First-principles data

According to r²SCAN0, Li₂WO₃(TeO₃) [P2₁/c, monoclinic] has a calculated band gap of 6.0 eV.